Calculated properties

At the r²SCAN level, the neutral oxygen vacancy in La<sub>2</sub>O (P4/mmm, no. 123) (supercell of 24 atoms) shows a mean density of states in a window of roughly ±0.4 eV centred on E<sub>F</sub> of 0.980 states/eV per atom.
At the HSEsol level, the (11-20) facet of Al<sub>3</sub>Cu<sub>3</sub>Ni (R3m, no. 160) (5.4-Å-thick slab) shows a theoretical energy band gap of 0.0 eV.
According to GGA-PBEsol, the (100) facet of Sc<sub>4</sub>Ge<sub>2</sub>O (I4/mmm, no. 139) (10.3-Å-thick slab) has a γ<sub>surf</sub> of 1.3 J m-2.
At the LDA level, the (010) facet of La<sub>2</sub>C<sub>2</sub>O (C2/c, no. 15) (4.3-Å-thick slab) shows a mean density of states in a window of roughly ±0.2 eV centred on E<sub>F</sub> of 0.447 states/eV per atom.
At the r²SCAN level, oxygen-site nitrogen (site 4 of 8) in TiNb<sub>2</sub>HfO<sub>8</sub> (Pm, no. 6) (1 out of 16) shows a mean density of states in a window of roughly ±0.4 eV centred on E<sub>F</sub> of 0.189 states/eV per atom.
According to HISS, gold-site silver (14-fold site) in In<sub>2</sub>Au<sub>4</sub>ScLa (R-3m, no. 166) (1 out of 16) has a mean density of states in a window of roughly ±0.4 eV centred on E<sub>F</sub> of 0.354 states/eV per atom.
At the GGA-PBEsol level, the neutral scandium vacancy (site 2 of 3) in GaRu<sub>4</sub>Sc<sub>5</sub> (P4/mmm, no. 123) (supercell of 40 atoms) shows a mean density of states in a window of roughly ±0.4 eV centred on E<sub>F</sub> of 0.773 states/eV per atom.
At the r²SCAN level, the (110) facet of ZnHgSeTe (Pmn2<sub>1</sub>, no. 31) (7.7-Å-thick slab) shows a γ<sub>surf</sub> of 0.4 J m-2.